Formula	Space group	Functional	Density [g cm⁻³]	Formation energy with respect to competing phases [meV/atom]	Cohesive energy E_c [eV/atom]	Total density of states (TDOS) at E_F [per eV per atom]
NbS	P-6m2	r2SCAN	6.64	83	5.76	0.63